Formula  System  Theory  Remark  Result
OH⁻-induced Ga–O cleavage of the anionic gallium silicate cluster model [Ga(OH)$_3$-OSi(OH)$_3$]⁻ in water  hydrolytic pathway, 1 M etchant, 3 added explicit waters  ωB97M-V/SMD//B3LYP-D4  this method missed its lab check; continuum solvation is poor at so high a charge; includes the metal's uptake of water; the metal may hold too few waters; forms with a further bridge, which can be much lower, were left out  ΔE$_{elec}$ of the reactant complex vs. separated reactants -84.2 kJ mol⁻¹; transition-state electronic energy for Ga–O bond cleavage relative to separated reactants -54.9 kJ mol⁻¹; E$_{el}$(product complex) − E$_{el}$(separated reactants) -76.6 kJ mol⁻¹
aqueous cleavage of the Si-Ge bond of Si(OSiH3)2(GeH3)-GeH3 (a cluster model of SiGe under its native oxide) by F⁻  3 additional explicit H₂O, etchant at 1 mol L⁻¹, associative reaction path  ωB97M-V/SMD//B3LYP-D4  this method missed its lab check  ΔE$_{elec}$ of the reactant complex vs. separated reactants -30.9 kJ mol⁻¹; electronic energy ΔE of the first TS (formation of the silicon-fluorine bond) with the isolated reactants as zero -45.8 kJ mol⁻¹; electronic energy of the first intermediate (adduct) relative to the separated reactants -57.4 kJ mol⁻¹; electronic energy ΔE of the second TS (rupture of the Si–Ge bond) measured from the separated reactants -40.5 kJ mol⁻¹; E$_{el}$(INT2, bond cleaved, new group on the center) − E$_{el}$(separated reactants) -54.9 kJ mol⁻¹; TS3 electronic energy referenced to the free reactants (Si-O bond-forming step) -39.4 kJ mol⁻¹